Simulation summary

Crystal, Space group, Method, Remark, Result
Li3Nb4O12, P1, r2SCAN and HSE06, signs depend on the cell's orientation, piezoelectric stress coefficient e21 -2.17 C m⁻²; piezoelectric stress coefficient e22 2.84 C m⁻²; piezoelectric stress coefficient e23 0.15 C m⁻²; piezoelectric stress coefficient e24 -3.34 C m⁻²; piezoelectric stress coefficient e25 -0.37 C m⁻²; piezoelectric stress coefficient e26 -0.74 C m⁻²
Mg5Te4S, I-4m2, r2SCAN+rVV10 and r2SCAN, signs depend on the cell's orientation, piezoelectric stress coefficient e15 -0.18 C m⁻²; piezoelectric stress coefficient e31 -0.22 C m⁻²
GeRuS, Pmn21, DFT (r2SCAN), signs depend on the cell's orientation, piezoelectric stress coefficient e15 0.16 C m⁻²; piezoelectric stress coefficient e24 0.48 C m⁻²; piezoelectric stress coefficient e31 0.42 C m⁻²; piezoelectric stress coefficient e32 0.51 C m⁻²; piezoelectric stress coefficient e33 0.86 C m⁻²
monoclinic CaYO2(O2), Cm, r2SCAN and HSE06, signs depend on the cell's orientation, piezoelectric stress coefficient e31 0.09 C m⁻²; piezoelectric stress coefficient e32 0.04 C m⁻²; piezoelectric stress coefficient e33 -0.16 C m⁻²; piezoelectric stress coefficient e35 -0.11 C m⁻²
monoclinic KYP4O12, P21, DFT (r2SCAN), signs depend on the cell's orientation, piezoelectric stress coefficient e34 -0.10 C m⁻²; piezoelectric stress coefficient e36 -0.07 C m⁻²
trigonal LaMnSbO6, P312, r2SCAN+U and HSE06, signs depend on the cell's orientation, piezoelectric stress coefficient e14 0.07 C m⁻²; piezoelectric stress coefficient e22 -0.50 C m⁻²
triclinic Ag3FeF8, P1, PBEsol+U, signs depend on the cell's orientation, piezoelectric stress coefficient e21 0.02 C m⁻²; piezoelectric stress coefficient e22 -0.11 C m⁻²; piezoelectric stress coefficient e23 0.01 C m⁻²; piezoelectric stress coefficient e24 -0.06 C m⁻²; piezoelectric stress coefficient e25 0.05 C m⁻²; piezoelectric stress coefficient e26 -0.02 C m⁻²
La4As2O3S6, Iba2, DFT (r2SCAN), signs depend on the cell's orientation, piezoelectric stress coefficient e15 0.13 C m⁻²; piezoelectric stress coefficient e24 0.03 C m⁻²; piezoelectric stress coefficient e31 0.08 C m⁻²; piezoelectric stress coefficient e32 0.12 C m⁻²; piezoelectric stress coefficient e33 -0.02 C m⁻²
tetragonal Cu2MnGeS4, I-42m, r2SCAN and HSE06, signs depend on the cell's orientation, piezoelectric stress coefficient e14 -0.12 C m⁻²; piezoelectric stress coefficient e36 -0.14 C m⁻²
Ga4As3P, P-43m, DFT (r2SCAN), signs depend on the cell's orientation, piezoelectric stress coefficient e14 0.22 C m⁻²
tetragonal AgIn5Se4S4, P-42m, r2SCAN+rVV10 and r2SCAN, signs depend on the cell's orientation, piezoelectric stress coefficient e14 0.26 C m⁻²; piezoelectric stress coefficient e36 0.30 C m⁻²
AuBrF6, P21, r2SCAN+rVV10 and r2SCAN, signs depend on the cell's orientation, piezoelectric stress coefficient e14 -0.04 C m⁻²; piezoelectric stress coefficient e16 0.11 C m⁻²; piezoelectric stress coefficient e21 0.05 C m⁻²; piezoelectric stress coefficient e22 -0.05 C m⁻²; piezoelectric stress coefficient e23 0.01 C m⁻²; piezoelectric stress coefficient e25 -0.04 C m⁻²
tetragonal Ca2Mg2GeSi, P4mm, DFT (r2SCAN), signs depend on the cell's orientation, piezoelectric stress coefficient e15 0.00 C m⁻²; piezoelectric stress coefficient e31 0.00 C m⁻²; piezoelectric stress coefficient e33 0.02 C m⁻²
LiFeSiO4, Pc, r2SCAN+U and HSE06, signs depend on the cell's orientation, piezoelectric stress coefficient e11 -0.71 C m⁻²; piezoelectric stress coefficient e12 0.20 C m⁻²; piezoelectric stress coefficient e13 0.24 C m⁻²; piezoelectric stress coefficient e15 0.05 C m⁻²; piezoelectric stress coefficient e24 -0.04 C m⁻²; piezoelectric stress coefficient e26 0.17 C m⁻²
monoclinic Rb2TiSi6O15, Cc, DFT (r2SCAN), signs depend on the cell's orientation, piezoelectric stress coefficient e31 0.01 C m⁻²; piezoelectric stress coefficient e32 0.08 C m⁻²; piezoelectric stress coefficient e33 0.15 C m⁻²; piezoelectric stress coefficient e35 0.02 C m⁻²
stannite Cu2ZnGeS4, I-42m, DFT (r2SCAN), signs depend on the cell's orientation, piezoelectric stress coefficient e14 -0.10 C m⁻²; piezoelectric stress coefficient e36 -0.03 C m⁻²
orthorhombic LaGaOS2, Pca21, DFT (r2SCAN), signs depend on the cell's orientation, piezoelectric stress coefficient e15 0.02 C m⁻²; piezoelectric stress coefficient e24 0.12 C m⁻²; piezoelectric stress coefficient e31 0.12 C m⁻²; piezoelectric stress coefficient e32 0.10 C m⁻²; piezoelectric stress coefficient e33 -0.08 C m⁻²
monoclinic Mg2HgTe3, Cc, r2SCAN+rVV10 and r2SCAN, signs depend on the cell's orientation, piezoelectric stress coefficient e31 0.08 C m⁻²; piezoelectric stress coefficient e32 0.07 C m⁻²; piezoelectric stress coefficient e33 -0.13 C m⁻²; piezoelectric stress coefficient e35 0.01 C m⁻²
orthorhombic CsSmSiS4, P212121, r2SCAN+rVV10 and r2SCAN, signs depend on the cell's orientation, piezoelectric stress coefficient e14 -0.01 C m⁻²; piezoelectric stress coefficient e25 0.02 C m⁻²; piezoelectric stress coefficient e36 -0.04 C m⁻²
monoclinic Mg2Sn2AsP3, C2, r2SCAN+rVV10 and r2SCAN, signs depend on the cell's orientation, piezoelectric stress coefficient e34 0.09 C m⁻²; piezoelectric stress coefficient e36 0.07 C m⁻²
tetragonal ZrNbO4, I41md, PBEsol+U, signs depend on the cell's orientation, piezoelectric stress coefficient e15 0.20 C m⁻²; piezoelectric stress coefficient e31 0.19 C m⁻²; piezoelectric stress coefficient e33 -0.04 C m⁻²
tetragonal MgGaAlO4, P4122, DFT (r2SCAN), signs depend on the cell's orientation, piezoelectric stress coefficient e14 -0.01 C m⁻²
orthorhombic YAl2N3, Cmc21, DFT (r2SCAN), signs depend on the cell's orientation, piezoelectric stress coefficient e15 0.53 C m⁻²; piezoelectric stress coefficient e24 0.37 C m⁻²; piezoelectric stress coefficient e31 0.97 C m⁻²; piezoelectric stress coefficient e32 0.72 C m⁻²; piezoelectric stress coefficient e33 -1.65 C m⁻²
rhombohedral Ga3O3(AsO4), R3m, DFT (r2SCAN), signs depend on the cell's orientation, piezoelectric stress coefficient e15 0.27 C m⁻²; piezoelectric stress coefficient e22 0.44 C m⁻²; piezoelectric stress coefficient e31 0.36 C m⁻²; piezoelectric stress coefficient e33 0.70 C m⁻²